initially clean Si(100)-p(2×2) (asymmetric dimers) with 3.4 F/nm² added, recoil ejection of F from the surface, kick along the outward normal to the F atom, which has 1 F-Si bond to the surface and is outermost, 1.18 nm² cell at 0 K, one trajectory after a recoil of 6.846 eV by r²SCAN molecular dynamics -> restoring force on F at 6.76 fs 4.05 eV/Å, restoring force on F at 14.9 fs 3.07 eV/Å, restoring force on F at 25.24 fs 1.93 eV/Å, restoring force on F at 36.06 fs 1.09 eV/Å, restoring force on F at 51.62 fs 0.40 eV/Å